Computed values

optB88-vdW//rev-vdW-DF2 predicts that *AlHF2 → *AlHF + *F over Mo(110) (remark: this method puts whole depositions too far uphill; a bond is so stretched that an adsorbate may be little more than its pieces) has a ΔE_r (each adsorbed species calculated separately) of 0.50 eV.
RPBE//rev-vdW-DF2 predicts that the reaction CH3CH* → CH2CH* + H* on Ru(10-11) (remark: not checked against measurements) has a ΔE_r (each adsorbed species calculated separately) of -0.05 eV.